[GGA-PBE] 4H-ZnS [P6₃mc, no. 186], -1.5% biaxial strain in the (0001) plane: energy relative to the unstrained cell = 4.813 meV/atom, mean in-plane stress, positive in tension = -2.304 GPa
[r²SCAN+rVV10] ordered Ga₂Se₁.₅Te₁.₅ [P2/m, no. 10]: density of states within about 0.2 eV of the Fermi level = 0.273 states/eV per atom
[GGA-PBEsol] Fe₃Ni₂ [P4/mmm, no. 123]: density of states within about 0.2 eV of the Fermi level = 0.696 states/eV per atom, spin polarisation near the Fermi level = -13.68 %, largest spin moment on one atom = 2.478 μB; vs measured: Fe0.6Ni0.4 (alloy, Fm-3m): ordered moment = 2.44 μB (polycrystal, for Fe, 298 K, disordered, neutron scattering)
[r²SCAN] Ag₃AsS₃ [R3c, no. 161], -3.6% biaxial strain in the (0001) plane, other dimensions held: mean electron mass = 0.50 m_e
[GGA-PBE] γ-CuI [F-43m], +2% biaxial strain in the (111) plane, other dimensions held: mean electron mass = 0.15 m_e; vs measured: unstrained CuI (γ, zincblende, F-43m): electron mass = 0.3 m_e
[rSCAN] ordered Hf₀.₇₅Zr₀.₂₅O₂ [P-43m, no. 215] (remark: doubtful): hole mass (harmonic mean over directions) = 2.092 m_e
[r²SCAN] ordered Sn₀.₁₂₅Si₀.₈₇₅ [Pm, no. 6]: bulk modulus = 86 GPa
[PET-MAD-S 1.6 (machine-learned potential)] InGa3Al2N6 [Cm], -0.5% biaxial strain in the (001) plane: energy relative to the unstrained cell = 0.674 meV/atom, mean in-plane stress, positive in tension = -1.808 GPa
[GGA-PBEsol] ordered RbCl₀.₆Br₀.₄ [Immm, no. 71]: energy of formation = -1.9 eV/atom
[GLLB-SC] ordered Ga₀.₇₅Al₀.₂₅P₀.₂₅As₀.₇₅ [Amm2, no. 38], +1.6% uniaxial strain along [010], other dimensions held: calculated smallest direct gap = 1.185 eV
[GGA-PBEsol] alpha-quartz SiO₂ (remark: doubtful): hole mass (harmonic mean over directions) = 3.266 m_e
[PBE+D3(BJ)] SbBr₄ [Cmmm, no. 65], on the lattice of SbI4: mean distance to the nearest neighbour = 2.706 Å, mean distance from the Br site to its 2 nearest neighbours = 3.041 Å
[HSE06@PBE] Ga7Te10 [R32], at 2 GPa: calculated smallest direct gap = 1.602 eV
[PET-OMat-S+D3(BJ) (machine-learned potential)] ordered Ga₀.₈₇₅Al₀.₁₂₅P₀.₂₅As₀.₇₅ [R3, no. 146], +1.2% biaxial strain in the (0001) plane: volume = 21 Å³/atom
[GGA-PBEsol] ordered MgGe₀.₅Si₀.₅O₃ [R3, no. 146]: elastic constant C13 = 79.80 GPa, elastic constant C33 = 313.6 GPa, elastic constant C44 = 91.53 GPa, Poisson's ratio (Hill average) = 0.253, longitudinal speed of sound in a polycrystal = 8.728 km/s, transverse speed of sound in a polycrystal = 5.016 km/s
[rev-vdW-DF2] ordered Sc₀.₅Al₀.₅N [R3m, no. 160]: calculated band gap = 3.0 eV
[PET-MAD-S 1.6+D3(BJ) (machine-learned potential)] In3GaPAs3 [Pm], +2.4% biaxial strain in the (100) plane: volume = 26 Å³/atom
[GGA-PBEsol] CuTlF4 [R-3m]: net moment = 0.1 μB/atom
[MEAM (force field)] MnFe₂Ni₉ [P4/mmm, no. 123], -1% biaxial strain in the (001) plane: energy relative to the unstrained cell = 1.899 meV/atom, mean in-plane stress, positive in tension = -2.745 GPa
[GGA-PBE] simple cubic Bi [Pm-3m]: bulk modulus = 47 GPa; vs measured: Bi (R-3m): bulk modulus = 32 GPa (298 K)
[r²SCAN] HgBr₂, nanosheet: calculated band gap = 2.6 eV
[SevenNet-0+D3(BJ) (machine-learned potential)] InAlO₃ [R3, no. 146]: bulk modulus = 179 GPa
[rev-vdW-DF2] ordered WSe₀.₇₅Te₁.₂₅ [P3m1, no. 156], +0.8% biaxial strain in the (0001) plane: strain normal to the (0001) plane = -0.380 %
[PET-OMAD-S (machine-learned potential)] ordered Sn₀.₂₅Si₀.₇₅ [R3m, no. 160], +1% uniaxial strain along [11-20]: energy relative to the unstrained cell = 0.627 meV/atom, uniaxial stress, positive in tension = 0.891 GPa
[GGA-PBEsol] Li₂CoGeO₄ [P2/m, no. 10], +2% uniaxial strain along [010]: calculated band gap = 0.0 eV
[r²SCAN] NbAl [R-3m, no. 166]: density of states within about 0.2 eV of the Fermi level = 0.668 states/eV per atom, mean Fermi velocity = 4.989 10⁵ m/s
[GGA-PBEsol] CuCo₂CrO₄ [C2/m, no. 12]: volume = 10 Å³/atom
[B3LYP] Na₂SiBrI₅ [I4mm, no. 107]: calculated band gap = 1.4 eV
[MACE-MPA-0+D3(BJ) (machine-learned potential)] Cs₂SnCl₆ [Fm-3m, no. 225]: energy of formation = -1.8 eV/atom
[PET-MAD-S 1.6 (machine-learned potential)] SnS2 [Fd-3m]: bulk modulus = 47 GPa; vs measured: SnS2 (P-3m1): bulk modulus = 27.9 GPa
[GGA-PBEsol] Li [Im-3m]: bulk modulus = 13 GPa; vs measured: bulk modulus = 12.1 GPa
[r²SCAN] akimotoite (MgSiO₃) [R-3, no. 148]: calculated band gap = 7.0 eV; vs measured: MgSiO3 (enstatite, Pbca): band gap = 8.8 eV (300 K, normal-incidence specular reflectance)